r²SCAN run on TiSi (titanium monosilicide) (Pnma, no. 62), Au impurity, rich limits set by the pure elements or spontaneous vacancies, ignoring other compounds (remark: this method missed its lab check) finished: equilibrium activation energy Q for diffusion via Ti vacancies in the Ti-rich limit, measured from its lowest-energy site = 9.76 eV, equilibrium E_a for Si-vacancy-assisted diffusion from the ground-state site, Ti-rich = 4.24 eV, equilibrium E_a for Ti-vacancy-assisted diffusion from the ground-state site, Si-rich = 4.93 eV, equilibrium activation energy Q for diffusion via Si vacancies in the Si-rich limit, measured from its lowest-energy site = 5.85 eV